{"formula": "CoO6ReSr2", "sg": "P21/c, No. 14", "case": "fluorine at the oxygen position (F_O) (site 1 of 3), 1 out of 24", "xc": "r2SCAN+rVV10", "remark": "not the ground state; doubtful: it includes the strain energy of another functional's geometry", "substitution energy [eV]": -0.52}
{"formula": "C3Mo2Zr2", "sg": "P-1, No. 2", "case": "chlorine at the carbon position (Cl_C) (next to 3 Mo and 3 Zr), 1 out of 15", "xc": "PBEsol", "substitution energy [eV]": 2.31}
{"formula": "Co5FeGa6", "sg": "C2/m, No. 12", "case": "silicon at the gallium position (Si_Ga) (next to 6 Co and 2 Fe), 1 out of 12", "xc": "r2SCAN+SOC", "substitution energy [eV]": -0.46}
{"formula": "B3 MgTe", "case": "chlorine at the tellurium position (Cl_Te), 1 out of 16", "xc": "PET-OMat-S (machine-learned potential)", "substitution energy [eV]": -0.25}
{"formula": "Ca6Sn2O", "sg": "Fm-3m", "case": "Pb substituting for Sn, 1 in 8", "xc": "r²SCAN", "substitution energy [eV]": 0.17}
{"formula": "RbSTl", "sg": "P3m1, No. 156", "case": "tellurium at the sulfur position (Te_S), 1 out of 9", "xc": "LDA", "remark": "doubtful: it includes the strain energy of another functional's geometry", "substitution energy [eV]": 0.37}
{"formula": "beta-BiO4Ta", "case": "niobium at the tantalum position (Nb_Ta) (site 1 of 2), 1 out of 4", "xc": "BLYP", "remark": "doubtful: it includes the strain energy of another functional's geometry", "substitution energy [eV]": 0.88}
{"formula": "Ge5Si5Sn2", "sg": "P-4m2, No. 115", "case": "antimony at the tin position (Sb_Sn), 1 out of 4", "xc": "PBEsol", "substitution energy [eV]": 0.64}